First-principles data

* Gd4O4Se3 [Amm2, no. 38]: DFT (PBE) mass density 7.42 g cm⁻³, ΔE vs. competing phases -9 meV per atom, atomization energy per atom 5.98 eV per atom; vs expt.: Gd4O4Se3 (phase not stated): density 7.35 g/cm³ (directly measured density)
* Bi2ZnTiO6 [Pm]: hybrid DFT (HSE06) calculated smallest direct gap 3.93 eV
* KNiH3 [Pm-3m, no. 221]: DFT (r2SCAN) maximum magnetic moment on an individual atom 1.11 μ_B, saturation magnetic polarisation Js 0.00 T, energy change from FM to the most stable non-FM ordering -228 meV per magnetic atom
* Sc4Hf6Ni9 [P-1, no. 2]: DFT (r2SCAN) mass density 9.48 g cm⁻³, ΔE vs. competing phases 95 meV per atom, atomization energy per atom 5.43 eV per atom, electronic DOS g(EF) 0.72 per eV per atom